DFT results

We ran vdW-DF2 on a neutral Se vacancy in Cd2SSe (space group R-3m) (28-atom cell) and found that its density of electronic states g(E) within roughly 0.4 eV on either side of the Fermi level is 0.118 states/eV per atom.
When As substituting for Se (next to 3 Mo) in TaMoSe4 (space group P-6m2) (1 in 16) is calculated with optB86b-vdW, the density of electronic states g(E) within roughly 0.4 eV on either side of the Fermi level is 0.454 states/eV per atom.